First-principles data

When copper replacing gold in Au2Nb3 (I4/mmm, No. 139) (1 in every 10 substituted) is calculated with r²SCAN, the energy of substitution is 0.5 eV.
When mercury replacing aluminum in Al2Cu5Ni (Fddd, No. 70) (1 in every 8 substituted) is calculated with MACE-MPA-0 (machine-learned potential), the energy of substitution is 1.7 eV.
We ran r2SCAN+SOC on In substituting for Au in Ca2AuCu3Ge4 (P-4m2) (1 in 4) (remark: doubtful) and found that its energy of substitution is 0.5 eV.
When antimony replacing indium in indium pyrosilicate (C2/m, No. 12) (1 in every 10 substituted) is calculated with SevenNet-0+D3(BJ) (machine-learned potential), the energy of substitution is 1.3 eV.
We ran r2SCAN+SOC on iodine replacing selenium in Cd6SeTe5 (P1, No. 1) (1 in every 4 substituted) (remark: doubtful: it includes the strain energy of another functional's geometry) and found that its energy of substitution is 1.2 eV.
When molybdenum replacing vanadium in AgVZr (P4/nmm, No. 129) (1 in every 8 substituted) is calculated with HSE06, the energy of substitution is -0.3 eV.
When Cl substituting for Te in LaCuOTe (P4/nmm) (1 in 8) is calculated with r²SCAN, the energy of substitution is -0.4 eV.
When tin replacing indium in In4HfMg3 (C2/m, No. 12) (1 in every 16 substituted) is calculated with PBEsol, the energy of substitution is -0.1 eV.
We ran PBEsol on tantalum replacing scandium in Rh5FeSc2B2 (P4/mbm, No. 127) (1 in every 8 substituted) and found that its energy of substitution is 1.4 eV.
When platinum replacing nickel in NiPdGe (P4/nmm, No. 129) (1 in every 8 substituted) is calculated with r²SCAN, the energy of substitution is 0.0 eV.
We ran r²SCAN on magnesium replacing scandium in Al4ScY (F-43m, No. 216) (1 in every 8 substituted) and found that its energy of substitution is 1.5 eV.
When Ga substituting for Co (next to 7 Si) in Ru3Co5Si8 (R3) (1 in 10) is calculated with r²SCAN (remark: doubtful: it includes the strain energy of another functional's geometry), the energy of substitution is 2.4 eV.
We ran mBEEF on N substituting for O in CuSO4 (P-42c) (1 in 16) (remark: doubtful: it includes the strain energy of another functional's geometry) and found that its energy of substitution is 3.4 eV.
We ran PET-MAD-S 1.6 (machine-learned potential) on hafnium replacing lanthanum (site 2 of 2) in La6P5S (C2/m, No. 12) (1 in every 18 substituted) and found that its energy of substitution is 1.8 eV.
We ran HSE06 on bismuth replacing selenium in a sheet of stannic selenide (1 in every 24 substituted) (remark: doubtful: it includes the strain energy of another functional's geometry) and found that its energy of substitution is 2.2 eV.
We ran r2SCAN+D3(BJ) on germanium replacing gallium (site 3 of 4) in Ga3PSb2 (R3, No. 146) (1 in every 24 substituted) (remark: doubtful) and found that its energy of substitution is 1.3 eV.
We ran HSE06 on Fe substituting for Mo (site 2 of 2) in ZrWMo2S8 (P3m1) (1 in 8) (remark: doubtful: it includes the strain energy of another functional's geometry) and found that its energy of substitution is 3.6 eV.
When N substituting for C (site 2 of 2) in Zr5NbC6 (C2/m) (1 in 18) is calculated with HSE06, the energy of substitution is -1.8 eV.
We ran SG4 on barium replacing strontium in TiSr6O8 (Fm-3m, No. 225) (1 in every 12 substituted) and found that its energy of substitution is 0.6 eV.
We ran PBEsol on tin replacing titanium (site 1 of 2) in NbTi2ZrN4 (P4mm, No. 99) (1 in every 8 substituted) and found that its energy of substitution is 6.3 eV.
We ran vdW-DF2 on aluminum replacing zinc in ZnSb2 (P4_32_12, No. 96) (1 in every 8 substituted) and found that its energy of substitution is 0.2 eV.
We ran MS-B86bl on phosphorus replacing antimony in V6GeSb (Pm-3, No. 200) (1 in every 4 substituted) and found that its energy of substitution is -1.6 eV.
When Ti substituting for Ta (site 3 of 3) in Ta5Mo3 (C2/m) (1 in 15) is calculated with HSE06, the energy of substitution is 0.3 eV.
We ran PBEsol on cesium replacing barium (8-fold site) in IrBa4O6 (R-3c, No. 167) (1 in every 16 substituted) and found that its energy of substitution is 2.9 eV.
We ran r2SCAN+SOC on hafnium replacing niobium (site 1 of 2) in Nb3CN2 (R32, No. 155) (1 in every 24 substituted) (remark: doubtful: it includes the strain energy of another functional's geometry) and found that its energy of substitution is -0.8 eV.
When Pt substituting for Au in Au3Cu (Pm-3m) (1 in 24) is calculated with AM05 (remark: doubtful: it includes the strain energy of another functional's geometry), the energy of substitution is -0.2 eV.
We ran PBEsol on Ru substituting for Co in Mn2CoAl (F-43m) (1 in 8) (remark: doubtful) and found that its energy of substitution is 0.3 eV.
We ran r²SCAN on Cu substituting for Al in β-Al2TiO5 (Cmcm) (1 in 12) and found that its energy of substitution is 7.6 eV.
When antimony replacing gallium in GaTi2C MAX phase (1 in every 8 substituted) is calculated with PBEsol, the energy of substitution is -0.5 eV.
When Ge substituting for Bi (site 2 of 2) in CuBi4Te7 (P-3m1) (1 in 12) is calculated with LDA, the energy of substitution is 0.5 eV.
When Li substituting for Ga in wurtzite GaAs (P63mc) (1 in 18) is calculated with r²SCAN (remark: doubtful), the energy of substitution is 1.2 eV.
When Co substituting for Zn in ZnTe (P6422) (1 in 12) is calculated with r2SCAN+rVV10, the energy of substitution is 1.2 eV.